Crystal & System & Method & Remark & Quadrupole coupling C_Q of ¹⁷O [MHz] & Field-gradient asymmetry η \\
\hline
amorphous InGaZnO4 of low density (4.75 g/cm³) & O atom (bonded to 2 Ga and 1 Zn at 1.83 to 1.90 Å), defect-free, quenched sample 3 & r2SCAN & such values missed their lab check; a learned potential made the glass & 4.48 & 0.31 \\